First-principles data

amorphous Al2O3, reaction Al-O + H2S → Al-SH + H-O of one molecule with one Al-O bond, at one 1.88 Å bond picked for a low transition state and for a low product, with the attacked Al bonded to 5 O, and the leaving O to 3 Al at angles of 94° and 131° to the bond
functional: r2SCAN on r2SCAN+rVV10 geometries
remark: the same calculation in r2SCAN+rVV10 missed its lab check on reaction energies; a learned potential made the glass; other bonds change too; the search is unsure in glasses with a metal; the attacked bond doesn't fully break
ΔE<sub>rxn</sub> (vs. free molecule + empty glass, negative = favourable): 0.51 eV